First-principles data

- Ag [Fm-3m, cubic], In_Ag–Pd_Ag defect pair, cell with 108 lattice sites, actual separation 2.79 Å, nominal site separation 2.90 Å, 4 mutual host neighbours: r2SCAN nearest Pd–Ag separation 2.89 Å, distance of the palladium atom from its nominal lattice position 0.03 Å